Compound  Case  Method  Remark  Average first-shell distance around tungsten [angstrom]  Smallest first-neighbour distance around tungsten [angstrom]  Maximum nearest-neighbor (NN) distance d<sub>max</sub> of W [angstrom]  Magnitude of the W off-centring from the lattice site [angstrom]  Total spin moment per impurity [μ_B]  avg. NN bond length of the replaced host atom (undoped) [angstrom]
β-Ga2O3 (C2/m) with W on 2.5% of the Ga sites (9.5×10²⁰ cm⁻³)  periodic array of neutral dopants, site beside 6 O, at the undoped r2SCAN lattice, site symmetry m  DFT (r2SCAN)  not checked against measurements  2.095  2.062  2.134  0.03  2.92  1.998